With the RPA on formation and cohesion (on r2SCAN's orbitals), we obtain for Na2BaTa2O7 in I4/mmm an E_coh (RPA) of 6.02 eV per atom and a compound formation energy from RPA total energies of -2.928 eV per atom.
Calculations on Fe2AuGaTe4 in I-42m with HSE06 fit to orders, Monte Carlo (remark: classical, and 321 K with the quantum factor) yield a Néel temperature from HSE06 energy mapping of 214 K.
Experimentally, Ag2CdGeS4 (orthorhombic) has a band gap of 2.32 eV. Calculations on wurtz-stannite Ag2CdGeS4 with DD-RSH-CAM with spin-orbit coupling yield a theoretical band-gap energy of 2.3 eV.
In the lab, Ta2O5 (phase not stated) shows a band gap of 4.0 eV. Calculations on B-Ta2O5 in C2/c with HSE06 yield a theoretical band-gap energy of 4.7 eV.
Calculations on Mn4FeGe3 in P-31m with r2SCAN yield a G-modulus of 60 GPa and a Young's modulus of 152 GPa.
With r2SCAN, we obtain for Ti2Fe3Pt3 in Pmmm a cell volume per atom of 14 Å3/atom.
Calculations on Ni5Al3 in Cmmm with r2SCAN yield a net magnetization of 0.0 μB/atom.
Calculations on KLiZrSe3 in Cmcm with HSE06 yield a net magnetization of 0.0 μB/atom.